Computed values

1. (100) W2MoGe2Si4 surface (space group Fmm2, #42), 6.9 Å thick film: PBEsol work function φ 4.4 eV
2. Rh3Si2 (space group P-3m1), neutral Si vacancy, under -1% of biaxial strain in the (0001) plane, 30-atom cell, Si-rich: PBEsol (remark: doubtful) E_f 3.9 eV
3. NiHg2CdPb2 (space group R-3m), (11-20) surface, 7.0 Å film: PBEsol density of states within about 0.2 eV of the Fermi energy 0.484 states/eV per atom
4. beta-nickel diarsenide, substitutional Cu impurity at the Ni site, 1-in-8 replacement: PBEsol density of states within about 0.4 eV of the Fermi energy 0.389 states/eV per atom
5. (11-20) ZrNbC2 surface (space group R-3m, #166), 4.9 Å thick film: PBE work function φ 3.7 eV
6. Cu2Ga2SSe3 (space group C2, #5), neutral vacant Se site (site 1 of 2), 32-atom host supercell, chemical potentials taken from the elemental phases: PET-OMAD-S (machine-learned potential) E_f 2.4 eV
7. (0001) beta-tin(IV) nitride surface (space group P63/m, #176), 5.2 Å thick film: LDA (remark: doubtful: it includes the strain energy of another functional's geometry) surface energy per unit area 1.9 J/m²
8. CdGeBr2Cl4, free-standing 2D crystal: r2SCAN electron effective mass 4.03 m_e